First-principles data

According to HSE06, interstitial O near the interfaces of Hf0.5Zr0.5O2 over SiO2 on Si(001) (1.5 Å into the amorphous SiO2 from interface 2, the first interface of SiO2 with Hf0.5Zr0.5O2, bonded to 1 O + 1 Si at charge 0, bonded to 2 Si at charge -2, Fermi level at the VBM of Si, against O2 molecules) (remark: one site in one model; not checked against measurements) has an E_form(q = 0) of 1.32 eV.

At the PBEsol level, the band of the scissor of CH2 bonded to C and Ir (one mode per cell) at the reacting site after the step Ru(EtCp)2 → C14H17Ru* + H* (Ru(EtCp)2 dissociates at a C-H bond of an ethyl's CH3) on (2×2)-O/Ir(111), 0.25 ML in fcc hollow sites (cell area 1.0 nm²) (remark: such values missed their lab check in r2SCAN+rVV10; the product may have lower forms) shows an ω_harm of 1354 cm^-1.

At the DD-r2SCAN level, substitutional Au on the Ga site (AuGa) in GaAs (total magnetization (μB): 2 for q = 0, 1 for q = -1) (remark: the spin is unsure; such barriers missed their lab check, and real ones can be far lower) shows a Marcus activation energy for electron capture by the defect in charge state 0 of 1.49 eV and a Marcus hole-capture barrier, q = -1 of 0.28 eV.

At the HSE06 on r2SCAN geometries level, an O atom (bonded to 1 In and 2 Ga; 3.26 Å from the defect) at an O vacancy with one H 3.6 Å away (charge -1; as H on metal; the missing O was bonded to 1 Ga and 3 Zn; the metals nearest to the vacant site are Zn at 1.2 Å, Ga at 1.6 Å, Zn at 2.4 Å, Ga at 3.0 Å and Ga at 3.5 Å) in amorphous InGaZnO_x (In/Ga/Zn molar ratio 1/3/2) (remark: such values missed their lab check; a learned potential made the glass; metals trap two of the electrons, and in HSE06 such forms are almost never as stable as charge +1) shows a ¹⁷O QCC (C_Q) of 5.72 MHz.

At the r²SCAN level, a N–Si defect pair (N_i–Si_Al) in AlN (defect charge +1, Cs point symmetry) shows a N-N bond distance at the defect site of 1.361 Å, an average Si–N bond length over 4 bonds to the defect Si of 1.738 Å and a net spin magnetic moment of 1 Bohr magnetons.

According to r²SCAN, a vacancy–S defect pair (VGa–SN) in GaN (charge -1, C1 but nearly Cs symmetry, local vibrational mode: the 3rd highest of 4, in a phonon gap) (remark: its lab check passed, but had no case like this) has a harmonic vibrational wavenumber of 380 cm^-1 and a vibrational frequency in the harmonic approximation with the defect's sulfur-32 replaced by sulfur-34 of 373 cm^-1.

At the HSE06 level, substitutional Au on the Zn site (AuZn) in ZnO (ground-state configuration in each charge state) (remark: not checked against measurements) shows a V_rel (q = -1, EF = VBM) of 9.2 Å^3, a relaxation volume for q = -1, EF at the CBM of 6.6 Å^3, a strain derivative of the defect formation energy, dE_f/dε, for biaxial tension in the (001) plane, q = -1, EF at the VBM of -98 meV/%, a minimum ∂E_form/∂ε over orientations, uniaxial tension along [100] with lateral relaxation, charge state -1, Fermi level at Ev of -36 meV/% and a strain coefficient of the formation energy (tension positive) for uniaxial loading along [100] with free lateral relaxation, most positive over orientations, charge -1, Fermi level at EV of -23 meV/%.

At the PBE0-D3(BJ)//ωB97X-D3(BJ) level, the gas-phase protolysis PtCl2(CO)2 + H2O2 → Pt(OOH)Cl(CO)2 + HCl (remark: the same calculation in ωB97M-V missed its lab check on transition metals' reaction enthalpies) shows a molar reaction enthalpy ΔrH at T = 298 K of 63.1 kJ/mol.

At the harmonic transition-state theory on rev-vdW-DF2 level, the reaction Ni(dmap)* → Ni* + dmap* on Ni/Si-terminated NiSi(010) (axes b < a < c) (dmap: 1-dimethylamino-2-propoxide) (remark: this method missed its lab check on barriers) shows a log10 k_fwd (s⁻¹) at 200 °C of 5.6, a log10 k_fwd (s⁻¹) at 300 °C of 6.9, a log10 k_fwd (s⁻¹) at 400 °C of 7.7 and a log10 of the reverse rate constant in s⁻¹ at 300 °C, per site at unit coverages of 9.2.

According to r2SCAN on r2SCAN+rVV10 geometries, an O atom (in C10H10O3Sc; bonded to 2 O) of the adsorbed product of the step O-Sc(C5H5)2* + O3 → O-Sc(C5H5)(C5H5O3)* (earlier: ScCp3 binds at O-H and loses Cp as CpH) on α-cristobalite SiO2(101) with 4.9 Q³ silanols/nm² (adsorbate coverage of 0.61 per nm²) (remark: the product may have lower forms; less sure, as electrons probably drifted into a level that the hole pulls down) has a Bader charge on O in the core-hole state, including the charge of the hole of -0.02 e and a number of electrons gained by the adsorbate on core-hole formation from Bader analysis, which overestimates the charge transfer of 0.10.

According to rev-vdW-DF2, Pt(CH2CHCH2)2* → Pt(CH2CHCH2)(CH2CHCH)* + H* on Pt(111) (remark: this method missed its lab check) has an activation energy from the adsorbed reactant of 0.87 eV and a transition-state energy referenced to the vapor-phase reactant of -2.40 eV.

According to optB88-vdW//rev-vdW-DF2, Mo((CH3)3CN)2Cl2 adsorbed on Mo(110) precovered with 14.3 Zn per nm² (surface cell area 1.75 nm²) (remark: the same calculation in rev-vdW-DF2 missed its lab check on clean surfaces; an adsorbed state may be short-lived) has an E_ads (negative if bound) of -1.59 eV.

At the PBEsol ΔSCF on r2SCAN+rVV10 geometries level, a surface O atom (bonded to Si, and to Al of the adsorbate; accepting 2 H bonds from N; 0.1 Å below the adsorbate-free surface's top heavy atom) beside intact adsorbed AlCl3 on (0001) face of beta-Si3N4 bearing 6.0 OH and 6.0 NH species per square nanometre (adsorbate coverage of 0.67 per nm²) (remark: its lab check passed, but had no case like this; the surface is metastable, as it has a lower form; a bond of the surface opens) shows a binding energy Eb of the oxygen 1s level with respect to the vacuum level of the surface without adsorbates (calibrated to one measured line) of 536.93 eV.

At the optB86b-vdW level, a bilayer of ZrSSe (S-Zr-Se from the bottom) on ZrSe2 midway between AbC AbC and AbC BcA stacking (sites lettered from the bottom, anions in capitals, strained to a common lattice) (remark: not checked against measurements; sensitive to the choice of valence shells) shows a total energy relative to the AbC AbC-stacked bilayer of 29.43 meV per unit cell and an interlayer distance between facing atomic planes of 3.116 Å.

At the r²SCAN level, one additional Rh atom in an amorphous SiOₓ network with x = 1.75 (q = +1, mean over supercells) (remark: the glass is a bond-switching model) shows a total magnetisation at the starting point of the migration path of 0.0 Bohr magnetons, a closest-atom distance from Rh at the starting site for migration of 2.16 Å and a distortion energy of the amorphous matrix in the initial state of migration of 5.12 eV.

According to CCSD(T)//ωB97X-D3(BJ), the gas-phase dissociation PtF5 → PtF4 + F (remark: not checked against measurements) has a BDE at 0 K of 1.31 eV.

At the RPBE + transition-state theory with r2SCAN vibrations level, an adatom of silicon on the C11b WSi2(110) surface with a top layer of both silicon and tungsten (ideal, unreconstructed surface) (remark: the same calculation in r2SCAN missed its lab check on pure metals' adatoms; this ideal face wouldn't be stable in equilibrium) shows a log10 of the surface-defect hopping diffusivity in cm²/s at 300 °C, parallel to [-110] of -7.5.

According to HSE06, an Y–W defect pair (YHf–WHf) in monoclinic HfO2 (P21/c) (spin-1 center in the -1 charge state, symmetry close to C1) has a combined contribution of all hafnium atoms to the net spin magnetisation of 0.06 electrons, a combined contribution of all oxygen atoms to the net spin magnetisation of 0.43 electrons, a combined contribution of all tungsten atoms to the net spin magnetisation of 1.50 electrons and a combined contribution of all yttrium atoms to the net spin magnetisation of 0.00 electrons.

At the ωB97M-V/SMD//B3LYP-D4 level, the fifth transition state in the aqueous cleavage of the B-N bond of B(NH2)2-NHB(NH2)2 (a cluster model of boron nitride) by water (helped by H3PO4) (3 further explicit waters, etchant at 1 mol/L, associative path; at this point: B-N breaks) shows a B-N Wiberg bond order (bond to the leaving group) of 0.19, an IAO partial charge of the central B of 0.82 e and a leaving-nitrogen IAO charge of -0.80 e.

At the rev-vdW-DF2 level, atomic N adsorbed on Rh(111) precovered with 1.9 (EtCp) per nm² (1.57 nm² cell) shows a nearest-neighbour N_ads–Rh_surf distance of 1.90 Å.

At the r2SCAN+rVV10 level, a shorted MIM capacitor with a wurtzite Al0.67Sc0.33N(0001) dielectric and Rh(111) electrodes (8 cation planes thick, ordered alloy with zigzag chains of the rarer cation, fcc Rh strained to fit the film, abrupt single-domain model, polarized from bottom to top, with one N moved from the film's outermost layer into the electrode at the bottom interface, one per 83 Å², neutral cell) (remark: not checked against measurements) shows a distance between the vacant site and its nearest Sc neighbour in the relaxed structure of 2.00 Å, a distance between the vacant site and its nearest Rh neighbour in the relaxed structure of 1.52 Å, a distance between the vacant site and its nearest N neighbour in the relaxed structure of 2.82 Å, a distance between the vacant site and its nearest Al neighbour in the relaxed structure of 1.84 Å and a relaxed N–Rh nearest-neighbor distance of the moved N of 1.99 Å.

At the HSE06 on r2SCAN geometries level, a Zn atom (bonded to 4 O; 2.66 Å from the defect) at an O vacancy (charge +2; the missing O was bonded to 3 Zn; nearest metals Zn at 2.1 Å, Zn at 2.7 Å, Zn at 2.7 Å, Ga at 3.2 Å and Zn at 3.3 Å) in Ga-Zn-O in the amorphous phase (Ga:Zn at. ratio 1:2) (remark: such values missed their lab check; a learned potential made the glass; includes a lasting rearrangement of the glass) shows an electric quadrupole interaction constant C_Q(⁶⁷Zn) of -25.0 MHz.

According to HISS, interstitial H in non-crystalline SnO2 (mean over samples, Fermi level at the conduction band minimum, against ½H2) (remark: a learned potential made the glass; the activation energy is too high, to judge by measurements on In-Ga-Zn oxides) has an E_f + Em (lowest formation energy, long-range migration barrier), q = +1 of -0.20 eV.

According to ωB97M-V/SMD//B3LYP-D4, TS3 (aqueous Si–Ge cleavage by OH⁻, SiH2(GeH3)-GeH3 cluster model of SiGe) (6 further explicit waters, etchant at 1 mol/L, associative path; at this point: H transfer) has an IAO partial charge of the central Si of 0.89 e and a leaving-germanium IAO charge of -0.07 e.